First-principles data

With MACE-MPA-0 (machine-learned potential), we obtain for tetragonal Cs2ZnF5 (space group P4/mmm) (-1% equibiaxial strain in (001)) a total energy per atom referenced to zero strain of 0.462 meV per atom and a mean biaxial stress (tension positive) of -0.287 GPa.
With r2SCAN meta-GGA, we obtain for tetragonal Cs2SeF2Cl4 (space group I4/mmm) (+2.25% axial strain in the [110] direction) a total energy per atom referenced to zero strain of 0.591 meV per atom and an axial stress under uniaxial loading (tensile positive) of 0.292 GPa.
With GFN1-xTB (tight binding), we obtain for trigonal GaAlP2 (space group P3m1) (+2% axial strain in the [11-20] direction) a total energy per atom referenced to zero strain of 2.660 meV per atom and an axial stress under uniaxial loading (tensile positive) of 1.942 GPa.
With PET-OMat-S (machine-learned potential), we obtain for CsKBrI (space group R3m) (+2% uniaxial strain along [0001], other dimensions held) a total energy per atom referenced to zero strain of 0.937 meV per atom and an axial stress under uniaxial loading (tensile positive) of 0.304 GPa.
Calculations on hexagonal MoN2 (space group P63/mmc) (uniaxial ε_[1-100] = +2.4%, ε⊥ = 0) with PET-OMat-S (machine-learned potential) yield a total energy per atom referenced to zero strain of 9.311 meV per atom and an axial stress under uniaxial loading (tensile positive) of 13.37 GPa.
With r2SCAN meta-GGA, we obtain for trigonal ScGaAl2N4 (space group P3m1) (-1% axial strain in the [0001] direction) a total energy per atom referenced to zero strain of 0.942 meV per atom and an axial stress under uniaxial loading (tensile positive) of -2.563 GPa.
With r2SCAN meta-GGA, we obtain for cubic Be4Se3O (space group P-43m) (uniaxial ε_[110] = +2%, ε⊥ = 0) a total energy per atom referenced to zero strain of 3.380 meV per atom and an axial stress under uniaxial loading (tensile positive) of 3.738 GPa.
With vdW-DF3-opt2, we obtain for monoclinic BiO2 (space group C2/c) (-1.6% axial strain in the [100] direction) a total energy per atom referenced to zero strain of 1.692 meV per atom and an axial stress under uniaxial loading (tensile positive) of -2.203 GPa.
With MACE-MPA-0 (machine-learned potential), we obtain for rhombohedral CaMgTe2 (space group R-3m) (-2.4% equibiaxial strain in (0001)) a total energy per atom referenced to zero strain of 9.275 meV per atom and a mean biaxial stress (tension positive) of -2.164 GPa.
Calculations on BaPtZn (space group P63/mmc) (-1% uniaxial strain along [11-20]) with PET-OMat-S (machine-learned potential) yield a total energy per atom referenced to zero strain of 0.301 meV per atom and an axial stress under uniaxial loading (tensile positive) of -0.362 GPa.
Calculations on trigonal Ca3S2Te (space group P-3m1) ((0001) biaxial strain, ε∥ = -2.25%, ε⊥ = 0) with PET-OMat-S (machine-learned potential) yield a total energy per atom referenced to zero strain of 10.05 meV per atom and a mean biaxial stress (tension positive) of -2.854 GPa.
With r²SCAN+D3(BJ)-ATM, we obtain for tetragonal MgZnSn2As4 (space group I-4) (+2% equibiaxial strain in (100)) a total energy per atom referenced to zero strain of 5.003 meV per atom and a mean biaxial stress (tension positive) of 1.504 GPa.
With EAM (force field), we obtain for Ag8Al (space group I4/mmm) (-3% biaxial strain in the (110) plane) a total energy per atom referenced to zero strain of 9.322 meV per atom and a mean biaxial stress (tension positive) of -3.204 GPa.
With HSE06 hybrid DFT, we obtain for monoclinic La2CrMoO8 (space group C2) (+2% axial strain in the [001] direction) (remark: doubtful) a total energy per atom referenced to zero strain of 1.151 meV per atom and an axial stress under uniaxial loading (tensile positive) of 1.509 GPa.
Calculations on monoclinic InGa2BSb3P (space group Cm) ((010) biaxial strain, ε∥ = +2%, ε⊥ = 0) with r²SCAN+D3(BJ)-ATM yield a total energy per atom referenced to zero strain of 9.088 meV per atom and a mean biaxial stress (tension positive) of 2.753 GPa.
With HISS, we obtain for RuAl2 (space group I4/mmm) (+0.75% uniaxial strain along [001]) a total energy per atom referenced to zero strain of 0.539 meV per atom and an axial stress under uniaxial loading (tensile positive) of 1.767 GPa.
Calculations on monoclinic CsRb5Au2Br4 (space group C2/m) (-1.5% equibiaxial strain in (001)) with r²SCAN+D4 yield a total energy per atom referenced to zero strain of 0.903 meV per atom and a mean biaxial stress (tension positive) of -0.231 GPa.
With PET-MAD-S 1.6 (machine-learned potential), we obtain for tetragonal Ba3In2O6 (space group I4/mmm) (+3% shear, axes [110] and [001]) a total energy per atom referenced to zero strain of 2.111 meV per atom and a shear stress of 1.297 GPa.
Calculations on rhombohedral In4AlN5 (space group R3m) (uniaxial ε_[1-100] = -4.5%, ε⊥ = 0) with r2SCAN meta-GGA yield a total energy per atom referenced to zero strain of 23.43 meV per atom and an axial stress under uniaxial loading (tensile positive) of -11.66 GPa.
With r2SCAN meta-GGA, we obtain for WN2 (space group Fd-3m) (+3.6% biaxial strain in the (001) plane) a total energy per atom referenced to zero strain of 21.42 meV per atom and a mean biaxial stress (tension positive) of 3.804 GPa.
Calculations on ScAl2CNO (space group R-3m) (-1.5% uniaxial strain along [11-20]) with r2SCAN meta-GGA yield a total energy per atom referenced to zero strain of 2.768 meV per atom and an axial stress under uniaxial loading (tensile positive) of -5.413 GPa.
Calculations on hexagonal PtNi5 (space group P-6m2) ((0001) biaxial strain, ε∥ = +1.5%, ε⊥ = 0) with HSEsol (remark: doubtful) yield a total energy per atom referenced to zero strain of 6.186 meV per atom and a mean biaxial stress (tension positive) of 6.024 GPa.
Calculations on rhombohedral NaLuPo2 (space group R-3m) (+1.6% axial strain in the [11-20] direction) with DFT (PBEsol) yield a total energy per atom referenced to zero strain of 1.230 meV per atom and an axial stress under uniaxial loading (tensile positive) of 0.766 GPa.
Calculations on paramontroseite VO2 ((010) biaxial strain, ε∥ = +2.4%, ε⊥ = 0) with SevenNet-0 (machine-learned potential) (remark: doubtful: it relaxed to a cell whose proportions differ from the given one's by over 8%) yield a total energy per atom referenced to zero strain of 7.846 meV per atom and a mean biaxial stress (tension positive) of 3.190 GPa.
With r²SCAN+D4, we obtain for tetragonal BeTe (space group P42/mnm) (-1% axial strain in the [110] direction) a total energy per atom referenced to zero strain of 0.418 meV per atom and an axial stress under uniaxial loading (tensile positive) of -0.564 GPa.
With r2SCAN meta-GGA, we obtain for orthorhombic Ga3NP2 (space group Imm2) ((001) biaxial strain, ε∥ = +1.6%, ε⊥ = 0) a total energy per atom referenced to zero strain of 6.424 meV per atom and a mean biaxial stress (tension positive) of 3.718 GPa.
With rVV10, we obtain for Ge3O4 (space group P21/c) (+1.5% uniaxial strain along [001], other dimensions held) a total energy per atom referenced to zero strain of 1.427 meV per atom and an axial stress under uniaxial loading (tensile positive) of 2.207 GPa.
Calculations on tetragonal Cs2GeF2Cl4 (space group I4/mmm) (+3% equibiaxial strain in (001)) with DFT-LDA yield a total energy per atom referenced to zero strain of 3.064 meV per atom and a mean biaxial stress (tension positive) of 0.581 GPa.
With r2SCAN meta-GGA, we obtain for Sr2CAs2ClBr (space group Cm) (-1.5% uniaxial strain along [010]) a total energy per atom referenced to zero strain of 0.407 meV per atom and an axial stress under uniaxial loading (tensile positive) of -0.290 GPa.
With DFT-LDA, we obtain for rhombohedral Al4P2AsSb (space group R3m) (+1.5% equibiaxial strain in (0001)) a total energy per atom referenced to zero strain of 4.925 meV per atom and a mean biaxial stress (tension positive) of 2.307 GPa.
With r2SCAN meta-GGA, we obtain for monoclinic ScAlO3 (space group P21/m) (-3% equibiaxial strain in (100)) a total energy per atom referenced to zero strain of 17.72 meV per atom and a mean biaxial stress (tension positive) of -8.136 GPa.
With r2SCAN meta-GGA, we obtain for trigonal Pb2GeSn (space group P3m1) (-1.6% equibiaxial strain in (0001)) (remark: doubtful) a total energy per atom referenced to zero strain of 4.334 meV per atom.